Simulation summary

Task: estimate the GW (G0W0 from PBE) result for PbCdSeTe [P3m1].
Answer: calculated band gap 1.2 eV

Q: What does HSE give for PbTiO2Se [P4/mmm] (cell parameters taken from PbTiO2S)?
A: The calculated band gap is 0.3 eV.